Calculated properties

| Formula | System | Functional | Remark | Quadrupole coupling C_Q of ¹¹⁵In [MHz] |
|---|---|---|---|---|
| amorphous InGaZnO4 (cooled at 270 K/ps) | In atom (bonded to 6 O at 2.08 to 2.40 Å), defect-free, quenched sample 6 | r²SCAN with semicore states | such values missed their lab check, which had only other elements; a learned potential made the glass; the sign means little, as η is near 1 | 220 |